Computed values

Q: What does r²SCAN give for Cs2SiB4O9 in C2?
A: The net magnetic moment μ is 0.0 Bohr magnetons per atom.

Q: What does r²SCAN give for Be26SbSe27 in F-43m?
A: The net magnetic moment μ is 0.0 Bohr magnetons per atom.